First-principles data

According to HSE06 on r2SCAN geometries, a Ga atom (bonded to 4 O at 1.79 to 1.86 Å) in underdense amorphous InGaZnO<sub>4</sub> of density 5.24 g/cm³ (melt-quench model no. 3, without defects) (remark: such values missed their lab check; a learned potential made the glass) has a quadrupole coupling C_Q of ⁷¹Ga of -16.7 MHz.